Calculated properties

free-standing (100) slab of polar orthorhombic (Pca21) ZrO₂ with 6 cation layers, polarization along c, NH₃ adsorbed on both sides, 2 per side per 26 Å² surface cell by r²SCAN+rVV10 (remark: not checked against measurements) -> average cation Bader charge in cation layer 1 from the surface (averaged over both surfaces) 2.63 e, average cation Bader charge in cation layer 2 from the surface (averaged over both surfaces) 2.67 e, average cation Bader charge in cation layer 3 from the surface (averaged over both surfaces) 2.68 e
c-HfO₂ (111) slab in vacuum (Fm-3m, 5 cation layers), at +1.5% biaxial strain, bare, held to its symmetry by r²SCAN+rVV10 (remark: not checked against measurements; keeps its phase only while its symmetry is held) -> average cation Bader charge in cation layer 1 from the surface (averaged over both surfaces) 2.68 e, average cation Bader charge in cation layer 2 from the surface (averaged over both surfaces) 2.70 e, average cation Bader charge in cation layer 3 from the surface (averaged over both surfaces) 2.71 e
free-standing (011) slab of polar orthorhombic (Pca21) Hf₀.₅Zr₀.₅O₂ with 8 cation layers, polar axis c, Hf and Zr in alternate planes, with 1 × (3 O replaced by 2 N) on each face per 37 Å² cell by r²SCAN+rVV10 (remark: not checked against measurements) -> average cation Bader charge in cation layer 1 (counted from the positive polar surface) 2.50 e, average cation Bader charge in cation layer 2 (counted from the positive polar surface) 2.57 e, average cation Bader charge in cation layer 3 (counted from the positive polar surface) 2.63 e, average cation Bader charge in cation layer 4 (counted from the positive polar surface) 2.67 e, average cation Bader charge in cation layer 5 (counted from the positive polar surface) 2.66 e, average cation Bader charge in cation layer 6 (counted from the positive polar surface) 2.61 e